Calculated properties

At the r2SCAN level, the C–H complex (C_{Si}–H_{i}) in α-quartz SiO2 (charge -1, C1 symmetry, atom: the defect's H, with 1 C as neighbours) shows an on-site force constant along the stiffest axis (all other atoms fixed) of 30.6 eV/Å², a self-force constant along the middle principal axis with the rest of the lattice frozen of 7.57 eV/Å², a self-force constant along the softest principal axis with the rest of the lattice frozen of 7.02 eV/Å² and a H − D isotopic difference in harmonic zero-point vibrational energy (ZPVE) of 100 meV.
At the r²SCAN+rVV10 level, bis(cyclopentadienyl)ruthenium adsorbed on a full inhibitor layer of butylphosphonic acid (bound by BuPO3H2 → PC4H10O3* + ½ H2; 5.6 per nm²), less one molecule per cell, on clean TiN(100) (A = 1.78 nm² per cell) shows a shortest distance from the molecule's C to an inhibitor's H of 2.57 Å, a vertical distance of the precursor's Ru above the undisturbed layer's highest heavy atom of 1.8 Å and an adsorbate net charge from Bader analysis of 0.01 e.
According to RPBE//rev-vdW-DF2, the surface reaction PtO2_ads → PtO_ads + O_ads on single-crystal Pt(111) (remark: this method puts whole depositions too far uphill) has a reaction energy at infinite separation of the adsorbed species of -0.02 eV.
At the scalar-relativistic Hartree-Fock level, an isolated pair of neutral Ar and Pt atoms (lowest electronic state found, relative to the separate atoms) (remark: not checked against measurements) shows a V(r = 0.7 Å) of 641.7 eV, a V(r = 0.8 Å) of 384.1 eV and a V(r = 0.9 Å) of 233.7 eV.
At the r²SCAN+rVV10 level, a graphene-supported single Mn adatom shows a nearest-neighbor C distance at the saddle point of the minimum-barrier hop of 2.30 Å, an elevation above the unadsorbed surface's outermost atom at the activated state of the easiest hop of 2.16 Å, a net Bader charge at the saddle point of the lowest-energy hopping path of 0.64 e and a Hirshfeld spin moment (absolute value) of the diffusing adatom at the top of the lowest hopping barrier of 5.50 μ_B.
According to r²SCAN-D4/SMD//B3LYP-D4, the aqueous oxidation of the Si-Si bond of SiH(SiH3)F-SiH3 (a cluster model of silicon) by H2O2 (3 further explicit waters, etchant at 1 mol/L, multistep oxidation) (remark: this method missed its lab check; the change with temperature is unreliable) has a per-bond log10 TST rate (rate in s⁻¹) for 1 M etchant at T = 80 °C of 5.8.
According to r²SCAN + T-matrix and Boltzmann transport, Hf on C's site in 4H-SiC (P63mc) (4H polytype, hexagonal (h) C site, charge +2, Hf relaxed off the site, like an interstitial beside a vacancy, no free-carrier scattering, averaged over directions) (remark: this method missed its lab check on dopants that give free carriers; the defect's scattering is probably a little low; rough, as it's largely extrapolated to long waves) has a lattice thermal conductivity at 300 K for a defect concentration of 1 × 10²¹ cm⁻³ of 29.4 W/(m K).
According to LDA, HfO2 with the monoclinic P21/c structure and 3.12% cationic substitution by Sn (zero stress, one Hf31SnO64 special quasirandom structure (SQS)) (remark: not checked against measurements) has a mean optical dielectric constant of 4.98.
According to r²SCAN+rVV10//rev-vdW-DF2, the splitting of surface-bound SiCl into adsorbed chlorine and silicon atoms on W(110) (remark: the same calculation in rev-vdW-DF2 missed its lab check; the saddle is mainly another motion than the bond's breaking) has an activation energy from the adsorbed reactant of 0.46 eV.
According to r²SCAN+rVV10//rev-vdW-DF2, *Ta(CH3O)(NH3) → *Ta(CH3OH)(NH2) on ε-TaN(10-11) (N-terminated) (remark: the same calculation in rev-vdW-DF2 missed its lab check) has an activation energy from the adsorbed reactant of 1.17 eV.
According to r2SCAN, a Ga atom (bonded to 4 O; 3.80 Å from the defect) at an O vacancy (charge 0; the missing O was bonded to 1 In and 2 Ga; nearest metals Ga at 1.6 Å, Ga at 1.8 Å, In at 2.2 Å, Ga at 3.2 Å and Ga at 3.5 Å) in amorphous In-Ga-O with In:Ga = 1:2 (remark: such values missed their lab check; a learned potential made the glass) has a nuclear quadrupole coupling constant C_Q of ⁷¹Ga of 18.5 MHz and an asymmetry η_Q of the quadrupole coupling tensor of 0.73.
According to r²SCAN+rVV10, a surface Zn atom (bonded to 3 O, and to Cl of the adsorbate; 1.3 Å below the adsorbate-free surface's top heavy atom; one of 2 alike) beside the adsorbed product of the step O-H* + HfCl4 → O-HfCl3* + HCl on hydroxyl-covered wurtzite-type ZnO(0001) bearing 5.6 bridge-bonded OH groups per square nanometer (coverage 0.92 × 10¹⁴ cm⁻²) (remark: the slab has an unscreened polarization field; the product may have lower forms) has a bonded Zn–O distance of 1.95 Å and a bond length between surface Zn and adsorbate Cl of 2.36 Å.
At the optB88-vdW//rev-vdW-DF2 level, an adlayer of atomic Ti on Si-terminated C49-TiSi2(021) (axes a < c < b) (1.36 nm² cell) (remark: not checked against measurements; lies above a mixture of thinner and denser layers in rev-vdW-DF2; the program warned about an electronic state) shows an E_form per adsorbate (mean, 11.1 nm⁻², μ_Ti = bulk Ti) of -0.02 eV, an E_form per adsorbate (mean, 12.5 nm⁻², μ_Ti = bulk Ti) of -0.01 eV and an E_form per adsorbate (mean, 14.7 nm⁻², μ_Ti = bulk Ti) of -0.04 eV.
According to r²SCAN+rVV10, one NH3 molecule in SiOCN glass (H atomic fraction 11%, model stoichiometry Si40O40N18C10H14) (static geometry at the minimum-energy site of one simulation cell, centre 2.18 Å from the closest atom of the guest-free glass, closest contact N···H = 2.12 Å) (remark: the glass is a bond-switching model) has a 7th largest harmonic wavenumber of the guest species with the host immobilized of 350 cm-1, a 8th largest harmonic wavenumber of the guest species with the host immobilized of 290 cm-1, a 9th largest harmonic wavenumber of the guest species with the host immobilized of 160 cm-1, a 10th largest harmonic wavenumber of the guest species with the host immobilized of 130 cm-1, a 11th largest harmonic wavenumber of the guest species with the host immobilized of 80 cm-1 and a 12th largest harmonic wavenumber of the guest species with the host immobilized of 80 cm-1.
At the transition-state theory with Eckart tunneling on PBE0-D3(BJ)//ωB97X-D3(BJ) level, the metathesis reaction SiF4 + Al(CH3)2Cl → SiClF3 + Al(CH3)2F in the gas phase (remark: not checked against measurements) shows a log10 of the high-pressure-limit rate constant (cm³ molecule⁻¹ s⁻¹) at 100 °C of -17.9, a log10 of the high-pressure-limit rate constant (cm³ molecule⁻¹ s⁻¹) at 200 °C of -17.3, a log10 of the high-pressure-limit rate constant (cm³ molecule⁻¹ s⁻¹) at 300 °C of -16.8 and a log10 of the high-pressure-limit rate constant (cm³ molecule⁻¹ s⁻¹) at 400 °C of -16.4.
At the ωB97M-V//ωB97X-D3(BJ) level, the gas-phase dissociative electron attachment e⁻ + ZnMe(CH2Ph) → ZnMe + CH2Ph⁻ (remark: not checked against measurements) shows a thermodynamic threshold energy at 0 K of 1.76 eV.